silanol-terminated SiO2(101) in the α-cristobalite structure, αOH = 4.9 OH/nm² (single silanols only), reaction O-AlMe(OiPr)* + OH → O-Al(OH)(OiPr)* + Me (ligand's substitution by a radical; following O-H* + AlMe2(OiPr) → O-AlMe(OiPr)* + CH4; the grafted Al is bonded to one O and one OH of the surface), surface cell area 1.63 nm²; r2SCAN+rVV10; ΔE_ZPE of the overall reaction, from separated reactants to separated products: -0.02 eV
hydrogen-passivated Si0.5Ge0.5(100)-2×1 surface with a single H bonded to every dimer atom, etch step (*Ge)GeH3 → *GeH + GeH2(g) (GeH2 leaving; once the site has reacted with 2 H2), 1.22 nm² supercell; r2SCAN+rVV10 (remark: may include the relief of strain in an etched pit; one random arrangement of the alloy); zero-point contribution to the reaction energy, to separated products: -0.15 eV
clean TiO2(110) (rutile), ligand transfer O* + PCl3 → O-PCl2* + Cl*, which hands Cl to a top Ti atom (originally bonded to 5 O), surface unit cell of 1.15 nm²; r2SCAN+rVV10 (remark: its electronic state is in doubt; other bonds change too; sensitive to the slab's thickness); zero-point contribution to the reaction energy, referenced to the separated reactants and taken to the product: 0.12 eV
a-Si:H with 10 at.% H (H12Si108 model), reaction Si-Si + H2S → Si-SH + H-Si of one molecule with one Si-Si bond, single bond picked as typical, 2.29 Å, attacked Si with 1 H and 3 Si, leaving Si with 4 Si, bond angles to it 103°, 113° and 123°; r2SCAN+rVV10 (remark: a learned potential made the glass; other bonds change too; some cells of the glass have a lower form; the attacked bond doesn't fully break); zero-point energy correction to the reaction energy (relative to the free gas and the empty glass): 0.03 eV